{"compound": "Hg₂MgTe₃", "space_group": "Cmc2₁, no. 36", "method": "r²SCAN", "remark": "without LO-TO splitting", "highest optical phonon frequency at Γ [1/cm]": 248}